| formula | system | theory | remark | static relative permittivity ε_r (lowest principal value) | intermediate principal static relative permittivity | largest principal component of the total (electronic + ionic) static dielectric tensor |
|---|---|---|---|---|---|---|
| CaZrO3 with the perovskite structure | single-domain P21/c phase at 0 K, (111) thin film with -2% in-plane biaxial strain, axes a_pc ≤ b_pc ≤ c_pc, strain held fixed | PBEsol | not checked against measurements | 28.7 | 29.4 | 47.9 |
| perovskite SrTiO3 | stress-free, space group Cc, pseudocubic axes a ≤ b ≤ c, single domain at 0 K and fixed strain | r2SCAN+rVV10 with PBEsol's Born charges and ε∞ | this method missed its lab check; functionals disagree on whether it's polar; the soft mode is very sensitive to the pseudopotentials; the cell is polar, so this may be a frozen ferroelectric's response; its symmetry isn't settled; omits the quantum motion that keeps real SrTiO3 non-polar | 337 | 580 | 1040 |
| Al-doped rutile TiO2 with 2 Al replacing Ti and 1 O vacancy per 8 formula units | single-domain epitaxial (110) film at 0 K, biaxial strain of -1%, fixed cell, most stable of the arrangements tested, Cm phase, ideal rutile frame with a ≤ b | PBEsol | the same calculation in r2SCAN+rVV10 missed its lab check; the cell is polar, so this may be a frozen ferroelectric's response; undoped rutile TiO2 comes out much too soft | 24.2 | 25.2 | 51.5 |
| rutile-phase TiO2 with 4 substitutional Si on the Ti sublattice per 8-formula-unit supercell | single SQS, relaxed to zero stress, space group Cm, ideal rutile axes a ≤ b, single domain, 0 K, constant strain | PBEsol | the same calculation in r2SCAN+rVV10 missed its lab check; the cell is polar, so this may be a frozen ferroelectric's response; undoped rutile TiO2 comes out much too soft | 28.2 | 32.7 | 44.6 |
| rutile TiO2/ZrO2 (110) superlattice | 1 and 3 cation planes in turn, stress-free, space group Pm, the ideal rutile cell's axes a ≤ b, single domain at 0 K and fixed strain | LDA | the same calculation in r2SCAN+rVV10 missed its lab check; the cell is polar, so this may be a frozen ferroelectric's response; undoped rutile TiO2 comes out much too soft | 33.3 | 36.7 | 40.0 |
| rutile-structured TiO2 with W-for-Ti substitutions and Ti vacancies (2 and 1, respectively, per 8 f.u.) | lowest arrangement found, stress-free, space group C2/m, the ideal rutile cell's axes a ≤ b, single domain at 0 K and fixed strain | PBEsol | the same calculation in r2SCAN+rVV10 missed its lab check; undoped rutile TiO2 comes out much too soft | 46.6 | 98.2 | 98.8 |
| Ba-substituted perovskite SrTiO3 (3 Ba on Sr sites per 4 formula units) | lowest arrangement found, (110) film at +2% biaxial strain, space group Pm, pseudocubic axes a ≤ b, single domain at 0 K and fixed strain | r2SCAN+rVV10 with PBEsol's Born charges and ε∞ | this method missed its lab check; for one orientation of the dopants; the cell is polar, so this may be a frozen ferroelectric's response; omits the quantum motion that keeps real SrTiO3 non-polar | 25.2 | 53.3 | 54.6 |
| perovskite LaScO3 | (110) film at -2% biaxial strain, space group Pnma, pseudocubic axes a ≤ b, single domain at 0 K and fixed strain | PBEsol | not checked against measurements | 27.8 | 28.6 | 30.6 |
| Sc-doped rutile TiO2 with 2 Sc replacing Ti and 1 O vacancy per 8 formula units | most stable configuration found, (001)-oriented film, +2% in-plane biaxial strain, Imm2 symmetry, axes of the ideal rutile cell (a ≤ b), monodomain at 0 K and fixed strain | PBEsol | the same calculation in r2SCAN+rVV10 missed its lab check; undoped rutile TiO2 comes out much too soft | 17.9 | 40.0 | 97.8 |
| perovskite superlattice with SrTiO3 and BaTiO3 layered parallel to the (110) plane | 1 and 3 cation planes in turn, stress-free, space group Pm, pseudocubic axes a ≤ b, single domain at 0 K and fixed strain | LDA | the same calculation in r2SCAN+rVV10 missed its lab check; the cell is polar, so this may be a frozen ferroelectric's response; omits the quantum motion that keeps real SrTiO3 non-polar | 78.8 | 141 | 227 |
| perovskite SrTiO3 | (111) film clamped to the lattice of BaSnO3, space group Cc, pseudocubic axes a ≤ b ≤ c, single domain at 0 K and fixed strain | PBEsol | the same calculation in r2SCAN+rVV10 missed its lab check; the cell is polar, so this may be a frozen ferroelectric's response; omits the quantum motion that keeps real SrTiO3 non-polar | 23.7 | 36.1 | 67.0 |
| rutile TiO2 supercell (8 formula units) containing 2 oxygen vacancies and 4 In substituting for Ti | lowest arrangement found, stress-free, space group Imma, the ideal rutile cell's axes a ≤ b, single domain at 0 K and fixed strain | LDA | the same calculation in r2SCAN+rVV10 missed its lab check; the rutile cell is probably only metastable; undoped rutile TiO2 comes out much too soft | 11.1 | 19.3 | 24.3 |
| SrTiO3 with the perovskite structure | (111) film clamped to the lattice of LaNiO3, space group C2/m, pseudocubic axes a ≤ b ≤ c, single domain at 0 K and fixed strain | PBEsol | the same calculation in r2SCAN+rVV10 missed its lab check; a very soft mode makes the permittivity uncertain normal to the film; functionals disagree over twofold along one direction; omits the quantum motion that keeps real SrTiO3 non-polar | 236 | 283 | 600 |
| Ruddlesden-Popper Sr2TiO4 | (001) film at +3% biaxial strain, space group Aea2, the ideal Ruddlesden-Popper cell's axes a ≤ b, single domain at 0 K and fixed strain | LDA | the same calculation in r2SCAN+rVV10 missed its lab check; functionals give different space groups; the cell is polar, so this may be a frozen ferroelectric's response | 15.9 | 77.2 | 110 |
| TiO2 in the rutile structure with Ti partially replaced by Sc and Sb (4 and 4, respectively, in 8 formula units) | lowest arrangement found, stress-free, space group Cmmm, the ideal rutile cell's axes a ≤ b, single domain at 0 K and fixed strain | LDA | the same calculation in r2SCAN+rVV10 missed its lab check; undoped rutile TiO2 comes out much too soft | 13.4 | 14.5 | 15.1 |
| Ba-substituted perovskite SrTiO3 (6 Ba on Sr sites per 8 formula units) | one quasi-random cell, stress-free, space group Cm, pseudocubic axes a ≤ b ≤ c, single domain at 0 K and fixed strain | PBEsol | the same calculation in r2SCAN+rVV10 missed its lab check; functionals disagree over twofold along one direction; the cell is polar, so this may be a frozen ferroelectric's response; omits the quantum motion that keeps real SrTiO3 non-polar | 45.6 | 88.5 | 98.7 |
| a (001) superlattice of perovskite SrTiO3 and BaZrO3 | 2 and 2 cation planes in turn, stress-free, space group Pc, pseudocubic axes a ≤ b, single domain at 0 K and fixed strain | LDA | the same calculation in r2SCAN+rVV10 missed its lab check; the cell is polar, so this may be a frozen ferroelectric's response; omits the quantum motion that keeps real SrTiO3 non-polar | 28.9 | 39.2 | 49.7 |
| perovskite SrHfO3:Mg,Ta (1 Mg_Hf + 2 Ta_Hf per 8 f.u.) | lowest arrangement found, stress-free, space group P-1, pseudocubic axes a ≤ b ≤ c, single domain at 0 K and fixed strain | LDA | the same calculation in r2SCAN+rVV10 missed its lab check | 27.3 | 29.4 | 36.5 |
| Ba-substituted perovskite SrTiO3 (4 Ba on Sr sites per 8 formula units) | one quasi-random cell, (111) film at +2% biaxial strain, space group Cc, pseudocubic axes a ≤ b ≤ c, single domain at 0 K and fixed strain | r2SCAN+rVV10 with PBEsol's Born charges and ε∞ | this method missed its lab check; for one orientation of the dopants; the cell is polar, so this may be a frozen ferroelectric's response; omits the quantum motion that keeps real SrTiO3 non-polar | 32.8 | 56.7 | 80.2 |
| rutile TiO2 with 2 Sn for Ti in 8 formula units | one quasi-random cell, stress-free, space group P1, the ideal rutile cell's axes a ≤ b, single domain at 0 K and fixed strain | LDA | the same calculation in r2SCAN+rVV10 missed its lab check; functionals disagree on how polar it is; the cell is polar, so this may be a frozen ferroelectric's response; undoped rutile TiO2 comes out much too soft | 61.3 | 157 | 254 |
| (La, Sc) co-doped Ruddlesden-Popper Sr3Ti2O7 (2 La on Sr sites and 2 Sc on Ti sites per 2 formula units) | lowest arrangement found, stress-free, space group P-1, the ideal Ruddlesden-Popper cell's axes a ≤ b, single domain at 0 K and fixed strain | LDA | the same calculation in r2SCAN+rVV10 missed its lab check | 26.9 | 30.9 | 40.3 |
| rutile TiO2 supercell (8 formula units) containing 2 oxygen vacancies and 4 Ga substituting for Ti | configuration: lowest energy found, geometry: stress-free, space group: P1, axes: ideal rutile with a ≤ b, single domain, 0 K, fixed strain | LDA | the same calculation in r2SCAN+rVV10 missed its lab check; the rutile cell is probably only metastable; undoped rutile TiO2 comes out much too soft | 21.3 | 25.8 | 36.2 |
| TiO2:Y,F (rutile, 1 Y_Ti + 1 F_O in 16 f.u.) | T = 0 K, single domain, strain fixed at the zero-stress geometry, most favorable configuration found, SG Cm, ideal rutile cell axes, a ≤ b | LDA | the same calculation in r2SCAN+rVV10 missed its lab check; the rutile cell can't hold a distortion that may lower it; functionals disagree on how polar it is; the cell is polar, so this may be a frozen ferroelectric's response; undoped rutile TiO2 comes out much too soft | 280 | 296 | 640 |
| BaTiO3 with the perovskite structure | (110)-oriented film under 0% biaxial strain, space group R3m, pseudocubic axes with a ≤ b, single domain, 0 K, constant strain | PBEsol | the same calculation in r2SCAN+rVV10 missed its lab check; the cell is polar, so this may be a frozen ferroelectric's response | 33.7 | 65.2 | 66.3 |
| perovskite superlattice with SrTiO3 and CaHfO3 layered parallel to the (001) plane | 1 and 1 cation planes in turn, stress-free, space group Pc, pseudocubic axes a ≤ b, single domain at 0 K and fixed strain | r2SCAN+rVV10 with PBEsol's Born charges and ε∞ | this method missed its lab check; the cell is polar, so this may be a frozen ferroelectric's response; omits the quantum motion that keeps real SrTiO3 non-polar | 30.6 | 46.6 | 56.7 |
| SrTiO3 perovskite (2 Nb_Ti + 1 Sr vacancy per 8 f.u.) | 0 K clamped monodomain response, lowest-energy atomic arrangement found, zero-stress geometry in P2, axes a_pc ≤ b_pc ≤ c_pc | LDA | the same calculation in r2SCAN+rVV10 missed its lab check; the cell is polar, so this may be a frozen ferroelectric's response; omits the quantum motion that keeps real SrTiO3 non-polar | 70.8 | 182 | 250 |
| r-TiO2 (rutile phase) | (111) film at -2% biaxial strain, space group Cm, the ideal rutile cell's axes a ≤ b, single domain at 0 K and fixed strain | PBEsol | the same calculation in r2SCAN+rVV10 missed its lab check; functionals disagree on whether it's polar; the cell is polar, so this may be a frozen ferroelectric's response; its symmetry isn't settled; undoped rutile TiO2 comes out much too soft | 124 | 220 | 660 |
| rutile TiO2 supercell (8 formula units) containing 1 interstitial H plus 1 Al substituting for Ti | lowest-energy configuration found, (110) film under 0% biaxial strain, space group P1, ideal rutile axes with a ≤ b, single domain, constant strain, 0 K | r2SCAN+rVV10 with PBEsol's Born charges and ε∞ | this method missed its lab check; the cell is polar, so this may be a frozen ferroelectric's response; undoped rutile TiO2 comes out much too soft | 71.4 | 89.0 | 131 |
| rocksalt MgO/CaO (110) superlattice | 2 and 2 cation planes in turn, stress-free, space group Pmmn, pseudocubic axes a ≤ b, single domain at 0 K and fixed strain | r2SCAN+rVV10 with PBEsol's Born charges and ε∞ | not checked against measurements; r2SCAN+rVV10 misses the rise in permittivity seen in real (Be,Mg)O films | 11.9 | 12.7 | 47.8 |
| TiO2 in the rutile structure with Ti partially replaced by In and P (1 and 1, respectively, in 8 formula units) | T = 0 K, single domain, strain fixed at the zero-stress geometry, most favorable configuration found, SG Cm, ideal rutile cell axes, a ≤ b | r2SCAN+rVV10 with PBEsol's Born charges and ε∞ | this method missed its lab check; the cell is polar, so this may be a frozen ferroelectric's response; undoped rutile TiO2 comes out much too soft | 66.5 | 75.2 | 126 |
| perovskite-type SrTiO3 in which lanthanum replaces 2 of the strontium atoms and aluminum replaces 2 of the titanium atoms in 8 formula units | one quasi-random cell, stress-free, space group Amm2, pseudocubic axes a ≤ b ≤ c, single domain at 0 K and fixed strain | r2SCAN+rVV10 with PBEsol's Born charges and ε∞ | this method missed its lab check; a very soft mode makes the permittivity uncertain along one axis; functionals disagree on whether it's polar; omits the quantum motion that keeps real SrTiO3 non-polar | 90.8 | 123 | 484 |
| r-TiO2 (rutile phase) | (111) film clamped to the lattice of SnO2, space group Cc, the ideal rutile cell's axes a ≤ b, single domain at 0 K and fixed strain | r2SCAN+rVV10 with PBEsol's Born charges and ε∞ | this method missed its lab check; the cell is polar, so this may be a frozen ferroelectric's response; undoped rutile TiO2 comes out much too soft | 40.1 | 109 | 176 |